First-principles data

DFT-LDA gives monoclinic SnTe5 (P2/m) a density of states within about 0.2 eV of the Fermi level of 0.459 states/eV per atom.
DFT (PBEsol) gives a substitutional Te impurity at the S site (site 2 of 2) in orthorhombic CdHgS2 (Pmc21) (site fraction 1/16) a computed gap between filled and empty levels of 0.200 eV.